Calculated properties

## MoSnO5 [Pm, no. 6]
PBEsol results
unit-cell parameter a: 3.805 Å
unit-cell edge length b: 3.742 Å
lattice parameter c: 6.678 Å
density: 5.192 g/cc
average nearest-neighbor distance ⟨d_NN⟩: 1.878 Å
angle β between the conventional lattice vectors a and c: 97.54 deg

## RbSn2P3O12 [R-3], +1.6% uniaxial strain along [0001]
r2SCAN results
unit-cell parameter a: 8.286 Å
lattice parameter c: 24.50 Å
density: 4.157 g/cc
average nearest-neighbor distance ⟨d_NN⟩: 1.664 Å
smallest first-neighbour distance of tin: 2.030 Å
longest Sn–X distance (X = first-shell neighbor): 2.050 Å
measured: unstrained RbSn2P3O12 (NASICON type, R-3): a = 8.34, c = 24.007 Å (single crystal, 298 K, single-crystal X-ray diffraction), density 4.187 g/cm³ (single crystal, 298 K, X-ray density, single-crystal X-ray diffraction)

## Cu10HfSr [P6/mmm, no. 191]
PBEsol results
unit-cell parameter a: 4.933 Å
lattice parameter c: 8.056 Å
density: 8.819 g/cc
average nearest-neighbor distance ⟨d_NN⟩: 2.514 Å
smallest first-neighbour distance of hafnium: 2.848 Å
longest Hf–X distance (X = first-shell neighbor): 3.159 Å

## NbTiMoN3 [Amm2]
r2SCAN results
unit-cell parameter a: 2.806 Å
unit-cell edge length b: 2.910 Å
lattice parameter c: 14.98 Å
density: 7.568 g/cc
average nearest-neighbor distance ⟨d_NN⟩: 2.171 Å
smallest first-neighbour distance of niobium: 2.184 Å